First-principles data

| formula | space group | case | functional | remark | result |
|---|---|---|---|---|---|
| Hg1 Na2 O2 | I4/mmm, no. 139 | Li-on-Hg substitution | r²SCAN with HSE06 band edges | further charges may be stable | acceptor ionization energy (0/-1) 1.80 eV; transition level ε(0/-1) measured down from the CBM 1.16 eV |
| Mg2Pd3Sn | P-3m1 | (10-10) surface, ending in MgPd over PdSn | r2SCAN meta-GGA | - | Δz of surface Mg (positive away from the slab center) -0.09 Å; Δz of surface Pd (positive away from the slab center) -0.29 Å |